W2Tc2H3 (Pbam), (110) surface; r2SCAN meta-GGA; work function φ 4.51 eV
LaHg2 (P63/mmc), (10-10) surface; r2SCAN meta-GGA; work function φ 3.15 eV
(310)-oriented PbMgNa2 surface (Cmcm); r2SCAN meta-GGA; work function φ 3.36 eV
Mn3IrSi (P213), (110) surface; r2SCAN meta-GGA; work function φ 4.08 eV
(3-2-11)-oriented Pd12La2Si7 surface (P-3); r2SCAN meta-GGA; work function φ 4.21 eV
(10-13)-oriented NiY2As2 surface (P63/mmc), no spin; r2SCAN meta-GGA; work function φ 3.91 eV
(001)-oriented Pd2Te surface (Pnma); r2SCAN meta-GGA; work function φ 4.70 eV
MnAl2 (Immm), (010) surface; r2SCAN meta-GGA; work function φ 3.85 eV
Mn3Fe (R-3m), (10-14) surface; r2SCAN meta-GGA; work function φ 4.66 eV
(10-12)-oriented LuEu2S3 surface (P-3m1); r2SCAN meta-GGA; work function φ 2.07 eV
(151)-oriented CoFe4B3 surface (Cmcm); r2SCAN meta-GGA; work function φ 4.75 eV
(310)-oriented Ru3TaB surface (Pm-3m); r2SCAN meta-GGA; work function φ 4.54 eV
(100)-oriented Fe2Mo3C surface (P4132); r2SCAN meta-GGA; work function φ 4.24 eV
Tc2As3 (P-1), (01-1) surface; r2SCAN meta-GGA; work function φ 4.98 eV
(0001)-oriented Co4Fe5Ge surface (R-3m); r2SCAN meta-GGA; work function φ 4.73 eV
(021)-oriented AlGaInMnTi4 surface (Pmmm); r2SCAN meta-GGA; work function φ 4.36 eV